Simulation summary

- Si: silicon with 1 P added and 3 Si removed, in charge state −1, structure f789f9: PBEsol relative energy (starting structure = 0) -0.38 eV